{"compound": "RhCu2Al3", "space_group": "P4/mmm, tetragonal", "system": "(110) slab, slab thickness = 10.7 Å", "method": "r²SCAN+SOC", "remark": "doubtful: it includes the strain energy of another functional's geometry", "surface energy [J/m²]": 1.3}
{"compound": "TaMoN", "space_group": "P4/nmm, tetragonal", "system": "tin substitutional on tantalum, sublattice concentration 1/8", "method": "PBEsol", "substitution energy [eV]": 4.5}
{"compound": "Sc4ZrTaCo6", "space_group": "I4/mmm", "method": "MACE-MPA-0 (machine-learned potential)", "energy of formation [eV per atom]": -0.3}
{"compound": "La2ZnCrO6", "space_group": "R-3, rhombohedral", "method": "r²SCAN+rVV10", "net moment [μB per atom]": 0.2}
{"compound": "MgTaN2", "space_group": "I4_1/amd, tetragonal", "system": "(101) slab, slab thickness = 3.8 Å", "method": "MS-B86bl", "density of states within about 0.2 eV of the Fermi level [states/eV per atom]": 0.511}
{"compound": "Co3NiCu3", "space_group": "R3m, rhombohedral", "method": "MACE-MPA-0 (machine-learned potential)", "remark": "without LO-TO splitting", "top optical phonon [cm⁻¹]": 254}
{"compound": "V5Cr3", "system": "film, in (110) orientation,, thickness ~8 Å, Mo replacing the outermost Cr atoms", "method": "HSE06", "remark": "doubtful", "density of states within about 0.2 eV of the Fermi level [states/eV per atom]": 0.510}
{"compound": "L21 NbRu2Al", "system": "antimony substitutional on ruthenium, sublattice concentration 1/16", "method": "r²SCAN", "lattice constant a [Å]": 6.198, "mean distance from the doped site to its 8 nearest neighbours [Å]": 2.782, "change in volume per atom [%]": 2.103}